Calculated properties

| crystal | symmetry | system | functional | remark | result |
|---|---|---|---|---|---|
| pristine GaN(101̄0) | - | ordered monolayer of the carboxylic acid C7H5F9O2 (R-COOH → RCOO* + H*, R = 1H,1H,2H,2H-perfluorohexyl, H* on a surface anion), 2.03 molecules/nm², 1 per cell | rev-vdW-DF2 | this kind of calculation missed its lab check | monolayer thickness (from the uncoated surface's top atom to the molecules', not counting H) 5.7 Å |
| stibnite antimony trisulfide | - | Sb-site Nb (Nb(Sb)), Wyckoff 4c, CN = 5 (S), d_avg = 2.70 Å, growth conditions minimizing the formation energy, with μ_Nb − μ_Nb(element) = -2.69 eV and μ_Sb − μ_Sb(element) = 0 eV | r²SCAN+rVV10 with HSE06 band edges | not checked against measurements | formation energy with Fermi level at valence band top (charge +2) -0.75 eV; formation energy with Fermi level at valence band top (charge +1) 0.35 eV; formation energy with Fermi level at valence band top (charge 0) 1.68 eV; formation energy with Fermi level at valence band top (charge -1) 3.12 eV; formation energy with Fermi level at valence band top (charge -2) 4.55 eV; formation energy with Fermi level at valence band top (charge -3) 6.20 eV |
| TaN | P-62m | dissolved W, rich limits set by the pure elements or spontaneous vacancies, ignoring other compounds | RPBE on r²SCAN geometries | not checked against measurements; may not be converged with the cell's size; this route is in doubt | equilibrium activation energy of diffusion as an interstitial, from its most stable site (Ta-rich) 10.11 eV; equilibrium activation energy of diffusion as an interstitial, from its most stable site (N-rich) 12.08 eV |
| ordered Hf₀.₅Zr₀.₅O₂ | Pc | Hf-site Y (Y(Hf)), polar orthorhombic phase, Hf and Zr in alternate (001) planes, charge +1, spin 1, about C1 symmetry, nucleus: O with 2 Hf at 2.06 to 2.12 Å and 1 Zr at 2.19 Å, 2.72 Å from the atom with the most spin | HSE06 | a lower, rearranged state exists; the defect's images may have set the spin's place | principal ¹⁷O hyperfine value (smallest in size) 0.42 MHz; principal ¹⁷O hyperfine value (middle in size) 0.57 MHz; principal ¹⁷O hyperfine value (largest in size) -9.30 MHz; core-polarization part of the isotropic ¹⁷O hyperfine coupling 2.71 MHz |